First-principles data

We ran r2SCAN+U on the (010) surface of Ni4Ta7VO24 (P1) and found that its surface energy σ is 1.27 J/m2. We ran r²SCAN on the (110) surface of Re2Si3 (I4/mmm) and found that its surface energy σ is 1.95 J/m2.